Calculated properties

| Formula | Symmetry | System | Functional | Remark | Result |
|---|---|---|---|---|---|
| Si dangling bond (backed by two C and one N) with added OH near the interface of nitrided SiO2 on 4H-SiC(11-20) | - | site 0.7 Å into 4H-SiC from slab interface 1 | HSE | one site in one model; shallow levels aren't counted; a lower structure may be missing; its depth differs with its charge | energetically favored charge state across the whole 4H-SiC bandgap 0.00 e |
| amorphous In-Ga-Zn-O (In:Ga:Zn = 1:3:2) | - | In atom (neighbours O at 2.07, 2.22, 2.24, 2.25, 2.26 and 2.32 Å; nearest metal Ga at 3.10 Å), sample 8, generated by quenching, no defect introduced | HSE06 ΔSCF on r2SCAN geometries | not checked against measurements; a learned potential made the glass | core-electron binding energy shift ΔCEBE of In 3d from the In mean in the defect-free film 0.17 eV |
| amorphous InGaZnO4 with 6.9 OH per nm² | - | band of the O-H stretch of OH bonded to two Zn (one mode per cell) at the reacting site before the step O-H* + TiCl4 → O-TiCl3* + HCl, 1.2 nm² cell | rev-vdW-DF2 | not checked against measurements; one small patch, and a learned potential made the glass | IR intensity per cell with the field normal to the surface 20 km/mol |
| ZrHfO4 | #7 | complex of Ti replacing Hf and Al replacing Zr, polar orthorhombic phase, Hf and Zr in alternate (001) planes, charge -2, spin 1/2, about C1 symmetry, nucleus: Zr with 7 O at 2.05 to 2.23 Å, 3.4 Å from the atom with the most spin | r2SCAN on HSE06 geometries | not checked against measurements | e²qQ/h (⁹¹Zr) -17.9 MHz |
| α-Al2O3(0001) slab with a fluorinated surface holding 15.3 F per nm² | - | ligand transfer F* + AlH(CH3)2 → H* + AlF(CH3)2, which hands H to a top Al atom (originally bonded to 3 O and 3 F), periodic surface cell, 1.37 nm² in area | transition-state theory on ωB97M-V//r2SCAN+rVV10 | r2SCAN+rVV10 missed its lab check on barriers; a lower path may exist | common logarithm of the reaction frequency per free site in s⁻¹ at 150 °C, gas supplied at 1 Torr -15.6; common logarithm of the reaction frequency per free site in s⁻¹ at 250 °C, gas supplied at 1 Torr -12.5; common logarithm of the reaction frequency per free site in s⁻¹ at 350 °C, gas supplied at 1 Torr -10.3; log10 of the rate constant (s⁻¹) from the adsorbed state at 150 °C -8.0; log10 of the rate constant (s⁻¹) from the adsorbed state at 250 °C -4.1; log10 of the rate constant (s⁻¹) from the adsorbed state at 350 °C -1.5 |
| clean monoclinic HfO2(-111) slab | - | Br atom (in Br3Si; bonded to Si) of reacted SiBr4 (split into Br3Si (on Hf and O) and Br (on Hf)), θ = 0.76 nm⁻² | r2SCAN ΔSCF on r2SCAN+rVV10 geometries | its lab check passed, but had no case like this; other products may be lower | Br 3d5/2 core ionization energy (relative to the vacuum level of the surface with no adsorbate, calibrated using one experimental peak) 75.92 eV |
| gaseous StBu | - | name: tert-butanethiyl radical | G0W0@ωB97X-D3(BJ)//ωB97X-D3(BJ) | not checked against measurements | ionisation energy of occupied level 1, counted from the highest, degenerate levels grouped 9.0 eV; ionisation energy of occupied level 2, counted from the highest, degenerate levels grouped 9.4 eV; ionisation energy of occupied level 3, counted from the highest, degenerate levels grouped 10.5 eV; ionisation energy of occupied level 4, counted from the highest, degenerate levels grouped 11.4 eV; ionisation energy of occupied level 5, counted from the highest, degenerate levels grouped 11.7 eV; ionisation energy of occupied level 6, counted from the highest, degenerate levels grouped 12.4 eV |
| non-polar orthorhombic (Pbcn) ZrO2 with Ba on 6.25% of the cation sites and Nb on 12.5% of the cation sites | - | stress-free, one quasi-random Zr26Nb4Ba2O64 cell | GGA-PBEsol | not checked against measurements | minimum pseudocubic lattice parameter 5.006 Å; median of the three pseudocubic lattice parameters 5.206 Å; maximum pseudocubic lattice parameter 5.623 Å |
| amorphous In-Ga-Zn-O (In:Ga:Zn = 2:3:1) | - | O atom (bonded to 2 In and 2 Ga; 3.51 Å from the defect) at interstitial H (charge +1; as a hydroxyl; nearest metals Ga at 2.5 Å, Ga at 2.6 Å, Ga at 2.6 Å, Zn at 2.7 Å and In at 2.8 Å) | r²SCAN | such values missed their lab check; a learned potential made the glass | ¹⁷O quadrupole coupling constant (C_Q) -2.22 MHz; EFG asymmetry parameter η 0.35 |
| amorphous In-Ga-Zn oxide (In:Ga:Zn = 3:1:1) | - | Zn atom (bonded to 5 O at 1.95 to 2.22 Å), defect-free, quenched sample 7 | r²SCAN | such values missed their lab check; a learned potential made the glass; the sign means little, as η is near 1 | ⁶⁷Zn quadrupolar coupling constant C_Q -16.9 MHz; EFG asymmetry parameter η 0.92 |
| non-crystalline Ga2O3 | - | Ga atom (bonded to 4 O; 3.59 Å from the defect) at an O vacancy holding one H (charge +1; as H on metal; the missing O was bonded to 3 Ga; nearest metals Ga at 1.8 Å, Ga at 2.2 Å, Ga at 2.3 Å, Ga at 3.1 Å and Ga at 3.6 Å) | r²SCAN | such values missed their lab check; a learned potential made the glass | ⁷¹Ga quadrupolar coupling constant C_Q 19.1 MHz; EFG asymmetry parameter η 0.73 |
| bare Co(0001) | - | removal of one surface atom as Co(g), 0.63 nm² cell | RPBE//r2SCAN+rVV10 | not checked against measurements; an upper bound | lowest removal energy found among the sites, with any ligands supplied by the surface 5.55 eV |
| Hf(NH2)I4* → Hf(NH2)I3* + I* on Hf/N-terminated HfN(100) | - | - | rev-vdW-DF2 | this method missed its lab check | forward barrier E_a,fwd, referenced to the adsorbed reactant 0.28 eV |
| aqueous-phase attack of the OH⁻ ion that cleaves the Si–N bond of Si(NH2)2(OH)-NHSiH3 (a cluster representing silicon nitride) | - | 6 additional explicit H₂O, etchant at 1 mol L⁻¹, associative reaction path | LC-ωPBE-D3(BJ)/SMD//B3LYP-D4 | this method missed its lab check; ωB97M-V's Si-N barriers are far below those from measured etch rates | Gibbs free energy barrier at 25 °C (largest rise from the reactants or any preceding minimum) 57.4 kJ/mol; log10 of the reaction rate per bond in 1/s from the Eyring equation at 25 °C with 1 M etchant 2.7 |
| aqueous conversion of [Ce(C6H5O7)(OH)(H2O)4]⁻ (distorted dodecahedral, doublet, ligand bound by 1 alcohol OH and 2 carboxyl O, protonated at coordinated alcohol O) to [Ce(C6H5O7)(OH)(H2O)3]⁻ (pentagonal bipyramidal, doublet, ligand bound by 1 alcohol OH and 2 carboxyl O, protonated at coordinated alcohol O) | - | balanced by liquid water; ligand, in any protonation state: citrate | PBE0-D3(BJ)/SMD//B3LYP-D4 with no outer waters | not checked against measurements | standard Gibbs free energy change at 25 °C -10.0 kJ/mol |
| NbB2 | #191 | Ga replacing B | PBEsol on r2SCAN geometries | not checked against measurements | heat of solution of gallium (references: bulk Ga and bulk B) 3.56 eV |
| cubic BAs | - | Ge replacing B, lowest formation energy configuration for each q | r²SCAN | not checked against measurements | principal value of the isotropic elastic dipole tensor, P, for q = 0 (positive = expansive) 13.8 eV |
| alpha-quartz SiO2 | #154 | complex of S replacing O and C replacing Si, lowest formation energy configuration for each q | HSE | the supercell may bias an open shell's anisotropy; its two charges lie on unlike sites or axes; it may have changed its form; not checked against measurements | defect level E(+1/0) − E_v, (001) biaxial strain of +2% 2.127 eV |
| aqueous deprotonation with ligand loss [Pb(C2H4NO2)(H2O)3]⁺ → [Pb(C2H4NO2)(OH)(H2O)] + H2O + H⁺ | - | ligand, in any protonation state: glycinate | ωB97M-V/C-PCM//B3LYP-D4 with no outer waters and a literature proton hydration energy | the same calculation in ωB97M-V/SMD missed its lab check | ionisation constant pKa at 25 °C 4.7 |
| gas-phase addition of SiH2Cl2 to CrO2Cl2 to form CrO(SiH2ClO)Cl3 | - | - | ωB97X-D3(BJ) | - | entropy of activation at 298 K with respect to the free reactants (singlet channel, 1 bar standard state) -170.6 J/(mol K); ΔZPE‡ (singlet, relative to separated reactants) 2.2 kJ/mol |
| amorphous Ga-Zn mixed oxide with a molar Ga-to-Zn ratio of 5:1 | - | O atom (bonded to 3 Ga; 3.33 Å from the defect) at interstitial H (charge -1; as a hydroxyl; nearest metals Ga at 2.5 Å, Zn at 2.6 Å, Ga at 2.7 Å, Zn at 2.8 Å and Ga at 3.0 Å) | r²SCAN | not checked against measurements; a learned potential made the glass; metals trap two of the electrons; without the cell's charged background, about 0.2 eV higher per unit of positive charge; with the core hole its sign may differ | ΔE_B(O 1s, initial state) with respect to the pristine-film O average -0.23 eV; initial-state ΔBE(O 1s) vs. the same atom without the defect 0.35 eV |
| clean C54 TiSi2(001) surface | - | C atom (in C2H6N; bonded to 3 H and N; one of 2 alike) of reacted ZrCp(NMe2)3 (split into C9H17N2Zr (on Si and Ti) and C2H6N (on Ti)), θ = 0.64 nm⁻² | r2SCAN ΔSCF on r2SCAN+rVV10 geometries | its lab check passed, but had no case like this; the thin slab distorts; the surface is metastable, as it has a lower form; other products may be lower | C 1s core-level binding energy relative to E_F (calibrated against one experimental peak) 285.40 eV |
| HCOOH(ads) → COOH(ads) + H(ads) on MeCp-covered Rh(111) (1.9 MeCp/nm²) | - | slab area 1.57 × 10⁻¹⁴ cm² per cell | optB88-vdW//rev-vdW-DF2 | the same calculation in rev-vdW-DF2 missed its lab check on clean surfaces' barriers; the clean surface's cell may differ in width; the clean surface's value is doubtful | E_TS(covered) − E_TS(clean), both relative to the gas phase 0.00 eV |
| Al2Cu | #140 | In randomly substituted for Al, 6.2 defects per 100 lattice sites, i.e. 9% of the Al sublattice, static lattice, directionally averaged | r2SCAN + Kubo-Greenwood on PBEsol geometries | the extrapolation to zero broadening is over 20% unsure; may be somewhat high, as the method gives the perfect crystal a resistivity too | residual (zero-temperature) resistivity 3.2 uOhm cm; concentration-normalised residual resistivity of the defects 0.52 μΩ cm per % of sites |